Simulation summary

| formula | system | functional | remark | result |
|---|---|---|---|---|
| near-interfacial V_O in an amorphous Al$_{2}$O$_{3}$/InGaZn$_{4}$O$_{7}$ bilayer, both layers amorphous | 3.7 Å into the amorphous InGaZn4O7 from interface 1, at a site bonded to 1 In + 3 Zn | HSE | one site in one model; one charge is only metastable; the glass itself may hold the carrier; not converged with the cell's size; a lower structure may be missing; this method missed its lab check; includes rebonding | vertical trap level E$_{T}$ − E$_{V}$(a-InGaZn$_{4}$O$_{7}$) for charge +1 → +2 0.51 eV; energy gained by relaxing the defect in charge state +2 from the geometry of charge state +1 1.97 eV; mass-weighted displacement ΔQ between charge states +2 and +1 16.9 amu^½ Å |
| isolated Ti⁰–Ge⁰ atom pair | lowest electronic state found, relative to the separate atoms | scalar-relativistic ωB97M-V | not checked against measurements | interatomic potential energy U(r) at r = 2 Å -0.079 eV; interatomic potential energy U(r) at r = 2.2 Å -1.162 eV |